DFT results

formula & case & theory & remark & theoretical optical energy gap [eV] & experimental value \\
\hline
marcasite-type P$_2$Ru & on the r2SCAN structure & r²SCAN with independent particles and HSE06's gap, where absorption reaches 1 per μm & by direct transitions alone, 0.74 eV above the indirect gap & 1.79 & optical gap = 0.8 eV (single crystal, 298 K, contains 0.85 wt% Sn from flux, optical absorption edge) \\